Q: What does r2SCAN+rVV10 give for glassy SiSrOxNy (Si:Sr = 84:16, O:N = 27:73) (remark: a learned potential made the glass)?
A: The phonon heat capacity C_v(500 K) in the harmonic approximation is 0.812 J/g·K and the phonon heat capacity C_v(600 K) in the harmonic approximation is 0.865 J/g·K.

Task: estimate the r2SCAN+rVV10 result for glassy Ge35S53Sn12 (remark: a learned potential made the glass).
Answer: phonon heat capacity C_v(100 K) in the harmonic approximation 0.259 J/g·K, phonon heat capacity C_v(150 K) in the harmonic approximation 0.329 J/g·K, phonon heat capacity C_v(200 K) in the harmonic approximation 0.368 J/g·K, phonon heat capacity C_v(250 K) in the harmonic approximation 0.390 J/g·K, phonon heat capacity C_v(300 K) in the harmonic approximation 0.404 J/g·K and phonon heat capacity C_v(400 K) in the harmonic approximation 0.419 J/g·K

Task: estimate the r2SCAN+rVV10 result for glassy Hf0.71Al0.22Ti0.07O1.89 (remark: a learned potential made the glass).
Answer: phonon heat capacity C_v(100 K) in the harmonic approximation 0.126 J/g·K, phonon heat capacity C_v(150 K) in the harmonic approximation 0.192 J/g·K, phonon heat capacity C_v(200 K) in the harmonic approximation 0.246 J/g·K, phonon heat capacity C_v(250 K) in the harmonic approximation 0.287 J/g·K, phonon heat capacity C_v(300 K) in the harmonic approximation 0.318 J/g·K and phonon heat capacity C_v(400 K) in the harmonic approximation 0.359 J/g·K

Q: What does r2SCAN+rVV10 give for glassy SiBOxNy (Si:B = 87:13, O:N = 77:23) (remark: a learned potential made the glass)?
A: The phonon heat capacity C_v(100 K) in the harmonic approximation is 0.241 J/g·K, the phonon heat capacity C_v(150 K) in the harmonic approximation is 0.392 J/g·K, the phonon heat capacity C_v(200 K) in the harmonic approximation is 0.524 J/g·K, the phonon heat capacity C_v(250 K) in the harmonic approximation is 0.638 J/g·K, the phonon heat capacity C_v(300 K) in the harmonic approximation is 0.736 J/g·K and the phonon heat capacity C_v(400 K) in the harmonic approximation is 0.887 J/g·K.

Task: estimate the r2SCAN+rVV10 result for glassy Si–B–C–H (62 at.% Si, 18 at.% B, 5 at.% C and 15 at.% H, density 2.402 g/cm³) (remark: a learned potential made the glass).
Answer: phonon heat capacity C_v(500 K) in the harmonic approximation 1.01 J/g·K and phonon heat capacity C_v(600 K) in the harmonic approximation 1.06 J/g·K

Q: What does DFT-r2SCAN give for melt-quenched amorphous B14Co13Fe63Ta10 (remark: a learned potential made the glass)?
A: The phonon heat capacity C_v(500 K) in the harmonic approximation is 0.378 J/g·K and the phonon heat capacity C_v(600 K) in the harmonic approximation is 0.383 J/g·K.

Task: estimate the r2SCAN+rVV10 result for amorphous Ge34Se42Te24 (remark: a learned potential made the glass).
Answer: phonon heat capacity C_v(500 K) in the harmonic approximation 0.277 J/g·K and phonon heat capacity C_v(600 K) in the harmonic approximation 0.278 J/g·K

Q: What does r2SCAN+rVV10 give for glassy Ta0.44Ti0.3Si0.21La0.05O2.195 (remark: a learned potential made the glass)?
A: The phonon heat capacity C_v(500 K) in the harmonic approximation is 0.482 J/g·K and the phonon heat capacity C_v(600 K) in the harmonic approximation is 0.503 J/g·K.

Q: What does r2SCAN+rVV10 give for glassy Si0.6B0.27N0.13 (density 2.103 g/cm³) (remark: a learned potential made the glass)?
A: The phonon heat capacity C_v(500 K) in the harmonic approximation is 0.986 J/g·K and the phonon heat capacity C_v(600 K) in the harmonic approximation is 1.03 J/g·K.

Task: estimate the r2SCAN+rVV10 result for amorphous La51Al34Zr15 oxynitride with 16% N (remark: a learned potential made the glass).
Answer: phonon heat capacity C_v(500 K) in the harmonic approximation 0.472 J/g·K and phonon heat capacity C_v(600 K) in the harmonic approximation 0.487 J/g·K

Task: estimate the r2SCAN+rVV10 result for glassy Mg0.5Si0.5O1.5 (remark: a learned potential made the glass).
Answer: phonon heat capacity C_v(100 K) in the harmonic approximation 0.277 J/g·K, phonon heat capacity C_v(150 K) in the harmonic approximation 0.454 J/g·K, phonon heat capacity C_v(200 K) in the harmonic approximation 0.599 J/g·K, phonon heat capacity C_v(250 K) in the harmonic approximation 0.715 J/g·K, phonon heat capacity C_v(300 K) in the harmonic approximation 0.807 J/g·K and phonon heat capacity C_v(400 K) in the harmonic approximation 0.939 J/g·K

Task: estimate the r2SCAN+rVV10 result for glassy Zr0.54Si0.35Hf0.11O2 (remark: a learned potential made the glass).
Answer: phonon heat capacity C_v(500 K) in the harmonic approximation 0.577 J/g·K and phonon heat capacity C_v(600 K) in the harmonic approximation 0.603 J/g·K